A neutral vacant As site (Vac_As) in SrMn2As2 [P-3m1] (30-atom supercell, -1.6% in-plane biaxial strain, (0001)-oriented in the ordered crystal's frame) was studied in GGA-PBE, where its net spin magnetisation per cell equals 0.118 Bohr magnetons and its maximum site-projected spin moment equals 3.719 Bohr magnetons.
C substituting for N (next to 1 Ga, 2 Mg and 1 Sn) in MgScGaSnN4 [Pm] (under +3.6% of biaxial strain in the (100) plane (on the ordered crystal's own axes), 1 in 16) was studied in r²SCAN, where its net spin magnetisation per cell equals 1 Bohr magnetons and its maximum site-projected spin moment equals 0.443 Bohr magnetons.
A neutral P vacancy (site 2 of 3) in In5P3As2 [Cm] (30-atom cell) was studied in LAK (remark: doubtful: the moment doesn't fit the electron count, so bands are partly filled on this k-mesh), where its net spin magnetisation per cell equals 0.559 Bohr magnetons and its maximum site-projected spin moment equals 0.139 Bohr magnetons.
Within PBEsol+D3(BJ), a neutral vacant Cd site (Vac_Cd) (site 1 of 3) in Cd3Zn3S5Se [P3m1] (36-atom host supercell) is found to have a net spin magnetisation per cell of 0.073 Bohr magnetons and a maximum site-projected spin moment of 0.031 Bohr magnetons.
Within r²SCAN, a Si-on-As substitution (Si_As) in RbKAs2F12 [P-1] (1 out of 4) is found to have a net spin magnetisation per cell of 1 Bohr magnetons and a maximum site-projected spin moment of 0.157 Bohr magnetons.
Within r2SCAN+rVV10, a Zn-on-Ga substitution (Zn_Ga) (site 2 of 2) in In2Ga2SSe3 [P3m1] (1 out of 8) (remark: doubtful: the moment doesn't fit the electron count, so bands are partly filled on this k-mesh) is found to have a net spin magnetisation per cell of 0.556 Bohr magnetons and a maximum site-projected spin moment of 0.033 Bohr magnetons.
Within GGA-PBE, a Sb-on-S substitution (Sb_S) (4-fold site) in CdBiS2Br [C2/m] (1 out of 12) (remark: doubtful: the moment doesn't fit the electron count, so bands are partly filled on this k-mesh) is found to have a net spin magnetisation per cell of 0.778 Bohr magnetons and a maximum site-projected spin moment of 0.190 Bohr magnetons.
Within r²SCAN, a N-on-O substitution (N_O) (next to 2 Si) in TiSi2O6 [C222] (16.7% N doping) is found to have a net spin magnetisation per cell of 1 Bohr magnetons and a maximum site-projected spin moment of 0.545 Bohr magnetons.
A neutral vacant Si site (Vac_Si) (site 6 of 7) in GeSi11 [Pmm2] (24-atom host supercell) was studied in GGA-PBE (remark: doubtful), where its net spin magnetisation per cell equals 0.125 Bohr magnetons and its maximum site-projected spin moment equals 0.008 Bohr magnetons.
Within PBEsol+U, a N-on-O substitution (N_O) (next to 1 Hf and 2 Ti) in HfGeZrTiO8 [Pm] (6.25% N doping) is found to have a net spin magnetisation per cell of 1 Bohr magnetons and a maximum site-projected spin moment of 0.746 Bohr magnetons.
Within PW91, a neutral vacant Sc site (Vac_Sc) (site 1 of 3) in YSc5N6 [P2/m] (24-atom host supercell) (remark: doubtful: the moment doesn't fit the electron count, so bands are partly filled on this k-mesh) is found to have a net spin magnetisation per cell of 0.626 Bohr magnetons and a maximum site-projected spin moment of 0.104 Bohr magnetons.
A Br-on-S substitution (Br_S) (site 1 of 3) in a sheet of ordered PtSe0.25S1.75 (1 out of 21) was studied in HSE (remark: doubtful), where its net spin magnetisation per cell equals 1 Bohr magnetons.
Within HSE03, a B-on-C substitution (B_C) in AuAlC2N4 [C2/m] (16.7% B doping) (remark: doubtful) is found to have a net spin magnetisation per cell of 0.022 Bohr magnetons and a maximum site-projected spin moment of 0.004 Bohr magnetons.
Within GGA-PBE, a neutral Al vacancy in Sc3Al2N5 [R-3m] (40-atom cell) (remark: doubtful: the moment doesn't fit the electron count, so bands are partly filled on this k-mesh) is found to have a net spin magnetisation per cell of 2.018 Bohr magnetons and a maximum site-projected spin moment of 0.327 Bohr magnetons.
A neutral vacant Hg site (Vac_Hg) (site 2 of 3) in Cd3Hg3S2Se4 [P3m1] (36-atom host supercell) was studied in HSE03 (remark: doubtful), where its net spin magnetisation per cell equals 0.000 Bohr magnetons.
Within GGA-PBEsol, a W-on-In substitution (W_In) (site 3 of 3) in ordered In1.5Ga0.5O3 [R3] (1 out of 12) (remark: doubtful: the moment doesn't fit the electron count, so bands are partly filled on this k-mesh) is found to have a net spin magnetisation per cell of 2.016 Bohr magnetons and a maximum site-projected spin moment of 0.795 Bohr magnetons.
Within r²SCAN, a Sc-on-Th substitution (Sc_Th) in BaThBr6 [Pmma] (1 out of 4) is found to have a net spin magnetisation per cell of 1 Bohr magnetons and a maximum site-projected spin moment of 0.137 Bohr magnetons.
Within GGA-PBEsol, a neutral vacant Zn site (Vac_Zn) in CdZnSSe [R3m] (28-atom host supercell) (remark: doubtful: the moment doesn't fit the electron count, so bands are partly filled on this k-mesh) is found to have a net spin magnetisation per cell of 0.576 Bohr magnetons and a maximum site-projected spin moment of 0.068 Bohr magnetons.
Within GGA-PBE, a neutral Zn vacancy in Mg2ZnO3 [Immm] (30-atom cell) is found to have a net spin magnetisation per cell of 2 Bohr magnetons and a maximum site-projected spin moment of 0.166 Bohr magnetons.
A neutral C-on-Al antisite (4-fold site) in rhombohedral Al4C3 [R-3m] (under -1.5% of biaxial strain in the (0001) plane, 28-atom cell) was studied in GGA-PBEsol (remark: doubtful: the moment doesn't fit the electron count, so bands are partly filled on this k-mesh), where its net spin magnetisation per cell equals 0.875 Bohr magnetons and its maximum site-projected spin moment equals 0.157 Bohr magnetons.
A Ga-on-Si substitution (Ga_Si) in alpha-cristobalite silica [P41212] (12.5% Ga doping) was studied in GGA-PBE, where its net spin magnetisation per cell equals 0.998 Bohr magnetons and its maximum site-projected spin moment equals 0.121 Bohr magnetons.
An As-on-Te substitution (As_Te) (site 1 of 2) in Cd3SSeTe [P1] (1 out of 4) was studied in PBEsol+D3 (remark: doubtful: the moment doesn't fit the electron count, so bands are partly filled on this k-mesh), where its net spin magnetisation per cell equals 0.555 Bohr magnetons and its maximum site-projected spin moment equals 0.200 Bohr magnetons.
Within GGA-PBEsol, a neutral vacant N site (Vac_N) (next to 2 Ge and 1 Si) in ordered Ge2.5Si0.5N4 [I-4] (28-atom host supercell) (remark: doubtful: the moment doesn't fit the electron count, so bands are partly filled on this k-mesh) is found to have a net spin magnetisation per cell of 0.595 Bohr magnetons and a maximum site-projected spin moment of 0.050 Bohr magnetons.
A neutral vacant P site (Vac_P) (site 2 of 5) in Ga6P5As [P3m1] (36-atom host supercell) was studied in GGA-PBEsol (remark: doubtful: the moment doesn't fit the electron count, so bands are partly filled on this k-mesh), where its net spin magnetisation per cell equals 0.843 Bohr magnetons and its maximum site-projected spin moment equals 0.084 Bohr magnetons.